r²SCAN gives a sodium-on-zirconium substitution (Na_Zr) (site 1 of 3) in monoclinic C5 Nb1 Zr5 (C2/m) (1 in 15) a ΔE_sub of 3.5 eV.
PBEsol gives Mg2Cd2S2TeSe (Pm) an average electron effective mass of 0.16 m0.
PET-OMAD-S (machine-learned potential) gives a lead-on-bismuth substitution (Pb_Bi) in tetragonal Bi1 In4 Te2 (I41/amd) (1 in 4) a ΔE_sub of 0.1 eV.
r²SCAN gives Pb substituting for Sb in Zr3Ti3GaSb2 (P-62m) (1 in 6) a ΔE_sub of 1.5 eV.
HISS predicts that an indium-on-gallium substitution (In_Ga) (site 3 of 4) in monoclinic As7 Ga8 P1 (P2) (1 in 16) has a computed max. energy gap near E_F of 1.795 eV and a computed E_LUMO − E_HOMO of 1.795 eV.
PBEsol gives the neutral aluminum vacancy (V_Al) in tetragonal Al1 Ca1 Cu2 S4 (I-42m) (32-atom cell, from the pure elements) an energy of formation of 4.7 eV.
r²SCAN gives Sr3LaPd4 (P4/mmm) a N(E) within ~0.4 eV of E_F of 0.351 states/eV per atom.
EAM (force field) predicts that the (010) monoclinic Mo5 Ti3 surface (C2/m) (9.0 Å film) has a surface energy per unit area of 1.9 J m-2.
HSE06 predicts that Pb substituting for Sb (next to 3 Cd and 1 Sb) in Cd3Tl2Sb3 (P-1) (1 in 12) (remark: doubtful: it includes the strain energy of another functional's geometry) has a ΔE_sub of 0.9 eV.
HSE06 gives monoclinic B2 Ba2 Ca1 S6 (C2/m) a computed direct band gap of 3.185 eV.
r²SCAN predicts that the (11-20) hexagonal F1 La1 S1 surface (P-6m2) (12.3 Å film) has a valence band maximum below the vacuum level of 5.3 eV.
HSE06 predicts that a (110) film of Co1 Fe1 Zn1 (about 10 Å thick, with Ir for the outermost Co) has a computed band-gap energy of 0.0 eV.
r²SCAN predicts that a manganese-on-titanium substitution (Mn_Ti) (8-fold site) in tetragonal Ru3 Ti4 W1 (P4/mmm) (1 in 16) has a lattice constant a of 3.072 Å, a c of 12.49 Å, an avg. dopant–NN distance (8 neighbors) of 2.676 Å and a relative change in mean atomic volume of -0.310 %.
HSE06 gives the (11-20) hexagonal B4 Hf1 Zr1 surface (P6/mmm) (6.3 Å film) a vacuum work function of 4.2 eV.
r²SCAN predicts that hexagonal Ag6 Sb1 Sn1 (P-6m2) has a volume of 19 Å³/atom.
r2SCAN+rVV10 gives a sheet of 14H polytype of PbI2 (1 layer) a formation energy per atom of -0.9 eV per atom.
PBEsol predicts that the neutral indium vacancy (V_In) (site 2 of 3) in monoclinic Al2 In3 N3 P2 (Cm) (30-atom cell) has a computed max. energy gap near E_F of 0.535 eV and a computed E_LUMO − E_HOMO of 0.000 eV.
RPA@r2SCAN gives Zr2SOH2Br2 (Pm) a mixing energy relative to ZrSHBr and ZrOHBr in the R3m structure of 12.06 meV/atom.
PBEsol predicts that an arsenic-on-germanium substitution (As_Ge) (6-fold site) in monoclinic Ge2 Ni3 (P2/c) (1 in 12) has a N(E) within ~0.4 eV of E_F of 0.509 states/eV per atom.
HSE06 predicts that the (010) surface of HgZnSe2 (Cm) (4.1 Å film) has a valence band maximum below the vacuum level of 6.1 eV.
BEEF-vdW gives the (001) surface of Cs4RuO4 (I4/m) (5.9 Å film) (remark: not the ground state) a valence band maximum below the vacuum level of 2.0 eV.
HSE06+D3(BJ) predicts that monoclinic Ga2 Se2 Te3 (C2/m) has a directionally averaged hole effective mass (harmonic mean) of 0.491 m0, a G_H of 20.73 GPa, an E_Hill of 49.55 GPa, a max. Γ phonon freq. (computed cell) of 293.5 cm⁻¹ and a polycrystalline Poisson's ratio ν (Hill average) of 0.195.
r²SCAN gives monoclinic Ge1 Se2 Sn1 (Cm) a lattice constant a of 7.038 Å, a lattice parameter b of 4.063 Å and a c of 28.97 Å.
r²SCAN predicts that a neutral hafnium self-interstitial (Hf_i) in cubic F6 Hf1 Mn1 (Fm-3m) (32-atom cell) has a computed max. energy gap near E_F of 1.065 eV and a computed E_LUMO − E_HOMO of 1.065 eV.